RhAuIn2 (No. 123) by r2SCAN → interband contribution to ε2 at 0.5 eV 62, interband contribution to ε2 at 0.75 eV 43, interband contribution to ε2 at 1 eV 26, interband contribution to ε2 at 1.25 eV 16, interband contribution to ε2 at 1.5 eV 15, interband contribution to ε2 at 2 eV 17
SrP5 (No. 11) by r2SCAN → interband contribution to ε2 at 0.5 eV 1.7, interband contribution to ε2 at 0.75 eV 4.1, interband contribution to ε2 at 1 eV 3.4, interband contribution to ε2 at 1.25 eV 1.8, interband contribution to ε2 at 1.5 eV 3.9, interband contribution to ε2 at 2 eV 3.5
CrPt2Sn4 (No. 166) by r2SCAN → interband contribution to ε2 at 0.5 eV 44, interband contribution to ε2 at 0.75 eV 43, interband contribution to ε2 at 1 eV 31, interband contribution to ε2 at 1.25 eV 24, interband contribution to ε2 at 1.5 eV 18, interband contribution to ε2 at 2 eV 19
Zr6In2ON (No. 139) by r2SCAN → interband contribution to ε2 at 3 eV 15, interband contribution to ε2 at 5 eV 6.9